Simulation summary

Crystal  Method  Remark  Segregation energy from its most stable site in bulk Rh (negative if bound) [eV]
Ag diffusion along the fcc Rh Σ3[1-10](112) STGB  r2SCAN  this method missed its lab check  -0.37